DFT results

When tetragonal cupric oxide (P42/mmc, tetragonal) is calculated with PBE+U, the calculated VBM–CBM gap is 0.00 eV.
When cubic PbLi3 (Fm-3m, cubic) is calculated with GGA-PBEsol, the density of states within about 0.4 eV of the Fermi energy is 0.332 states/eV per atom.
When monoclinic ZnTiTe4(100) (P2/m, monoclinic) (11.8 Å thick film) is calculated with GGA-PBEsol, the density of states within about 0.2 eV of the Fermi energy is 0.540 states/eV per atom.
When rhombohedral BiNbLi2O6(11-20) (R-3, rhombohedral) (5.2 Å thick film) is calculated with GGA-PBE, the VBM depth below vacuum is 6.55 eV.
We ran GGA-PBE on cubic NbLi3S4 (P-43m, cubic) and found that its longitudinal acoustic velocity (polycrystalline average) is 3.279 km s⁻¹, its transverse elastic wave velocity in the polycrystal is 1.908 km s⁻¹ and its Debye temperature from elastic constants is 205.1 K.
When TiNbSi2 (Cmmm) is calculated with GGA-PBEsol, the a-axis lattice constant is 3.538 Å, the b lattice parameter is 4.487 Å, the c is 7.516 Å, the ρ is 5.482 g/cc, the avg. NN distance r_NN is 2.563 Å and the shortest interatomic distance is 2.546 Å.
We ran GGA-PBE on the (11-20) surface of TaNbC2 (P-6m2) (4.5 Å film) and found that its E_vac − E_F is 3.97 eV.
We ran DFT-LDA on chalcopyrite copper indium diselenide(110) (4.1 Å thick film) and found that its E_surf is 0.50 J/m2.
When orthorhombic CuNi2Ir (Pmmm, orthorhombic) is calculated with DFT-LDA, the net magnetic moment μ is 0.00 Bohr magnetons per atom.
When tetragonal SnMg2SiN4(100) (I-4, tetragonal) (11.8 Å thick film) is calculated with GGA-PBE, the avg. NN distance r_NN is 1.877 Å, the extent of the slab's atomic coordinates along the surface normal is 11.11 Å and the shortest interatomic distance is 1.721 Å.
Experiment gives unstrained Al2Os (MoSi2 type, I4/mmm) a = 3.162, c = 8.302 Å. When tetragonal Al2Os (I4/mmm, tetragonal) (ε_biaxial = -1.6%, strain plane (001)) is calculated with GGA-PBE, the a-axis lattice constant is 3.133 Å and the c is 8.440 Å.
We ran HSE on a two-dimensional crystal of tetradymite-type Sb2SeTe2 (2-layer slab) and found that its VBM depth below vacuum is 4.91 eV.
When orthorhombic AuCa3 (Pnma, orthorhombic) is calculated with r²SCAN, the calculated VBM–CBM gap is 0.00 eV.
When the (11-20) surface of In2CO (P3m1) (5.6 Å film) is calculated with GGA-PBEsol (remark: doubtful: it includes the strain energy of another functional's geometry), the E_surf is 1.15 J/m2.
We ran SevenNet-l3i5 (machine-learned potential) on hexagonal TlMo3Te3(10-10) (P63/m, hexagonal) (8.4 Å thick film) and found that its E_surf is 0.05 J/m2.
When the neutral point defect B_P in trigonal AlBNP (P3m1, trigonal) (36 atoms per supercell, pure elements as reference) is calculated with PET-OMat-S+D3(BJ) (machine-learned potential), the formation energy is 1.61 eV.
When a neutral Cu-on-Al antisite (site 2 of 4) in CuAl7 (C2/m) (24-atom cell) is calculated with GGA-PBEsol, the density of states within about 0.4 eV of the Fermi energy is 0.395 states/eV per atom.
We ran r²SCAN on trigonal AlCuNi(11-20) (P3m1, trigonal) (5.3 Å thick film) and found that its E_vac − E_F is 4.30 eV.
When SrPb2Ti3O9 (P4mm) is calculated with PBEsol+U, the calculated largest spacing between adjacent energy levels near the Fermi level is 2.050 eV and the calculated occupied-unoccupied gap is 2.050 eV.
When a neutral Li interstitial in YNbO4 (P21) (24-atom cell, from the pure elements) is calculated with GGA-PBEsol, the formation energy is -0.18 eV.
We ran DFT-LDA on the (0001) surface of corundum (alumina) (10.8 Å thick film) and found that its VBM depth below vacuum is 7.00 eV.
We ran MACE-MPA-0 (machine-learned potential) on the neutral point defect Mg_In in cubic In4CdMgO8 (F-43m, cubic) (28 atoms per supercell, pure elements as reference) and found that its formation energy is -1.31 eV.
When β-silicon carbide(110) (6.2-Å-thick slab passivated with hydrogen) is calculated with GGA-PBE, the excess energy per unit surface area vs. the bulk and free H2 molecules is -0.092 J/m2.
When rhombohedral AuMo (R-3m, rhombohedral) is calculated with GGA-PBE, the cell volume per atom is 16.9 A^3/atom.
We ran r²SCAN on the neutral point defect Pd_Pt (site 1 of 4) in orthorhombic PdPt3Si2 (Amm2, orthorhombic) (supercell size: 36 atoms) and found that its density of states within about 0.4 eV of the Fermi energy is 0.179 states/eV per atom.
When monoclinic BiSbTe3 (P2/m, monoclinic) is calculated with PBE+D3(BJ), the formation energy from the elements is -0.18 eV/atom.
When A-type gadolinium oxide is calculated with HSE, the net magnetic moment μ is 2.80 Bohr magnetons per atom.
When the point defect B_Si in hexagonal TaSiC2 (P63mc, hexagonal) (on 1 of 8 sublattice sites) is calculated with PET-MAD-S 1.6 (machine-learned potential), the substitutional energy is 1.49 eV.
We ran r²SCAN on orthorhombic Ir3RuO8 (Cmmm, orthorhombic) and found that its density of states within about 0.4 eV of the Fermi energy is 0.451 states/eV per atom.
We ran GGA-PBEsol on a (001)-oriented slab of In2Cd (parent-cubic {111} orientation, thickness of about 8 Å, with replacement of the outermost indium by tin) and found that its avg. NN distance r_NN is 3.076 Å, its thickness d from the bottommost to the topmost atom is 4.913 Å and its minimum distance d_min from a substitution site to any atom in the rest of the slab is 3.076 Å.
When orthorhombic ordered Ta1.5Nb1.5Sn (Pmm2, orthorhombic) is calculated with GGA-PBEsol, the formation energy from the elements is -0.15 eV/atom.
We ran WC on orthorhombic NiPtFe2(110) (Pmmm, orthorhombic) (4.3 Å thick film) and found that its E_vac − E_F is 4.84 eV.